Simulation summary

orthorhombic Rh2CuB (Cmcm) by r2SCAN -> unscreened free-electron (Drude) plasma energy 4.64 eV, smallest principal Drude plasma energy ħω_p 3.45 eV, lowest-energy plasmon 22.92 eV, solar absorptivity of the opaque material 40 %, T_vis of a 10 nm film 19 %, spectral extent of optical hyperbolicity 0.00 eV
orthorhombic LiLaTe2 (Pmmn) by r2SCAN+SOC -> spin-orbit-induced spin splitting in the valence band 0.00 meV, linear-in-k valence-band spin-splitting parameter 0.00 eV Å, CB spin splitting 0.00 meV, spin-splitting coefficient α_CB 0.00 eV Å
orthorhombic ordered Ta0.5Nb1.5Ni (Fmm2) by r2SCAN -> Bader partial charge averaged over Ta sites 0.51 e, Bader partial charge averaged over Nb sites 0.63 e, Bader partial charge averaged over Ni sites -1.20 e
monoclinic NaAg2SnCl8 (P2/m) by r2SCAN+rVV10 -> magnitude of the Ag spin magnetic moment with spin-orbit coupling 0.21 μB